Simulation summary

Formula	Space group	Method	Result	observed
ScNi3	R-3m, No. 166	r2SCAN	ρ_calc 7.12 g cm⁻³; energy above the lowest-energy combination of other phases -9 meV per atom; energy of cohesion 4.90 eV per atom; total DOS at the Fermi energy 0.81 per eV per atom	-
Li2As7Te12	Cm, No. 8	r2SCAN	ρ_calc 5.75 g cm⁻³; total DOS at the Fermi energy 0.308 per eV per atom	-
BiSbO3	P4/nmm, No. 129	r2SCAN+D4	ρ_calc 7.98 g cm⁻³	-
LiMgZnAlS4	I-4, No. 82	r2SCAN	ρ_calc 2.56 g cm⁻³; energy above the lowest-energy combination of other phases 12 meV per atom; energy of cohesion 3.90 eV per atom	-
La4Y26HgN30	P4/mmm, No. 123	r2SCAN	ρ_calc 5.91 g cm⁻³; energy above the lowest-energy combination of other phases 34 meV per atom; energy of cohesion 6.21 eV per atom; total DOS at the Fermi energy 0.06 per eV per atom	-
Mg2SI2	P-3m1, No. 164	r2SCAN+rVV10	ρ_calc 4.15 g cm⁻³; energy above the lowest-energy combination of other phases 64 meV per atom; energy of cohesion 3.27 eV per atom	-
LuCoAl	Pnma, No. 62	r2SCAN	ρ_calc 8.56 g cm⁻³; energy above the lowest-energy combination of other phases 15 meV per atom; energy of cohesion 4.60 eV per atom; total DOS at the Fermi energy 0.42 per eV per atom	-
BiAlGeO6	P312, No. 149	r2SCAN+rVV10	ρ_calc 7.26 g cm⁻³; energy above the lowest-energy combination of other phases 45 meV per atom; energy of cohesion 4.98 eV per atom	-
K2AcF5	Cmcm	r2SCAN	ρ_calc 4.38 g cm⁻³; energy above the lowest-energy combination of other phases 100 meV per atom; energy of cohesion 4.87 eV per atom	-
1T-HfSe2	-	r2SCAN+D4	ρ_calc 7.24 g cm⁻³; energy above the lowest-energy combination of other phases -222 meV per atom	density = 7.46 g/cm³
W3TeS5	P31m, No. 157	r2SCAN	ρ_calc 7.61 g cm⁻³; energy above the lowest-energy combination of other phases 38 meV per atom; energy of cohesion 5.28 eV per atom	-
MnFe6Ga6	Immm, No. 71	r2SCAN	ρ_calc 7.53 g cm⁻³; energy above the lowest-energy combination of other phases -11 meV per atom; energy of cohesion 3.86 eV per atom; total DOS at the Fermi energy 0.33 per eV per atom	-
ZrIBr2	Pmmn, No. 59	r2SCAN+rVV10	ρ_calc 4.62 g cm⁻³; energy above the lowest-energy combination of other phases 3 meV per atom; energy of cohesion 4.00 eV per atom	-
SrC2	P42/mmc, No. 131	r2SCAN	ρ_calc 3.11 g cm⁻³; energy above the lowest-energy combination of other phases 131 meV per atom; energy of cohesion 5.69 eV per atom	SrC2 (tetragonal, I4/mmm): density = 3.2 g/cm³
RhSn2	I4/mcm, No. 140	r2SCAN	ρ_calc 9.56 g cm⁻³; energy above the lowest-energy combination of other phases 51 meV per atom; energy of cohesion 4.34 eV per atom; total DOS at the Fermi energy 0.39 per eV per atom	RhSn2 (CoGe2 type): density = 9.39 g/cm³ (low-temperature form)
Mg3MoO4(SO4)2	I41/amd, No. 141	r2SCAN	ρ_calc 3.57 g cm⁻³; energy above the lowest-energy combination of other phases 110 meV per atom; energy of cohesion 4.96 eV per atom	-
Hf2InN	P63/mmc, No. 194	r2SCAN	ρ_calc 12.05 g cm⁻³; energy above the lowest-energy combination of other phases -27 meV per atom; energy of cohesion 6.11 eV per atom; total DOS at the Fermi energy 0.36 per eV per atom	-
K6NiPtH2S4O12Cl4	Cm, No. 8	r2SCAN	ρ_calc 2.88 g cm⁻³; energy above the lowest-energy combination of other phases 98 meV per atom; energy of cohesion 3.95 eV per atom	-
Ca3MgRu2Si2	P4/nmm, No. 129	r2SCAN+rVV10	ρ_calc 3.57 g cm⁻³; energy above the lowest-energy combination of other phases 32 meV per atom; energy of cohesion 4.46 eV per atom; total DOS at the Fermi energy 0.61 per eV per atom	-
Ho2ReB6	Pbam, No. 55	r2SCAN	ρ_calc 10.04 g cm⁻³; energy above the lowest-energy combination of other phases -33 meV per atom; total DOS at the Fermi energy 0.19 per eV per atom	-
Nb2CrB2	P4/mbm, No. 127	r2SCAN	ρ_calc 7.54 g cm⁻³; energy above the lowest-energy combination of other phases 23 meV per atom; energy of cohesion 6.40 eV per atom; total DOS at the Fermi energy 0.27 per eV per atom	-
Fe2Cr3O12	P-1, No. 2	r2SCAN+U+rVV10	ρ_calc 3.42 g cm⁻³; energy above the lowest-energy combination of other phases 29 meV per atom	-
CsTa9Mo6N18	P-62m, No. 189	r2SCAN+rVV10	ρ_calc 10.36 g cm⁻³; energy above the lowest-energy combination of other phases 115 meV per atom; energy of cohesion 6.80 eV per atom; total DOS at the Fermi energy 0.16 per eV per atom	-
Ta(SeO3)F3	R-3	vdW-DF-cx	ρ_calc 5.06 g cm⁻³; energy above the lowest-energy combination of other phases 38 meV per atom	-